We ran HISS on W on the In site in rock-salt InAs [Fm-3m] (1/16 substitution) and found that its electronic density of states near the Fermi level (within about 0.4 eV) is 0.328 states/eV per atom.
When S on the O site (next to 1 Zn) in monoclinic Sr2CoZnO2Se2 [Cm] (1/8 substitution) is calculated with DFT (r2SCAN), the unit-cell parameter a is 7.017 Å, the b lattice parameter is 4.046 Å, the c-axis length is 11.84 Å, the mean shortest interatomic distance from the doping site is 2.209 Å and the relative change in mean atomic volume is 3.253 %.
When trigonal La2Al2PbGe3 [P3m1] is calculated with SevenNet-0 (machine-learned potential), the isotropic aggregate V_S is 1.187 km/s and the Debye temperature Θ_D from the average sound velocity is 136.2 K.
When orthorhombic ordered ZnSn0.5Ge0.5N2 [Pmn21] is calculated with hybrid DFT (HSE06), the computed largest eigenvalue gap in the neighborhood of the Fermi level is 1.985 eV and the computed E_gap (HOMO-LUMO) is 1.985 eV.
When a neutral B vacancy in HfZr2B6 [P-31m] (27-atom cell) is calculated with r2SCAN+SOC, the electronic density of states near the Fermi level (within about 0.4 eV) is 0.184 states/eV per atom.
When monoclinic TiCrP8 [C2] is calculated with MACE-MPA-0 (machine-learned potential), the bulk modulus K is 94 GPa.
When a (1 0 0) slab of tetragonal CaAl2Te4 [I422] (12.0 Å slab) is calculated with hybrid DFT (HSE06), the surface energy per unit area is 0.1 J/m^2.
We ran PET-OMAD-S (machine-learned potential) on the (100) surface of Ag3Te [I4/mmm] (4.3 Å film) and found that its surface energy per unit area is 0.7 J/m^2.